Calculated properties

monoclinic NaCeSiS₄ [P2₁/m, monoclinic] | DFT-r2SCAN | distance between the nearest silicon and sulfur atoms: 2.09 angstrom | distance between the nearest cerium and sulfur atoms: 2.83 angstrom | distance between the nearest sodium and sulfur atoms: 2.93 angstrom
monoclinic C₇H₇Cl₂N [P2₁/c, monoclinic] | r2SCAN+rVV10 | Vzz at the N nucleus: -9.43 ×10²¹ V/m² | N-site field-gradient asymmetry parameter: 0.28 | magnitude of the N quadrupole coupling constant: 4.66 MHz | highest zero-field quadrupole resonance frequency of the N nuclei: 3.82 MHz